crystal  space group  method  calculated VBM–CBM gap [eV]
Ge3C5  P-43m  PBEsol  1.19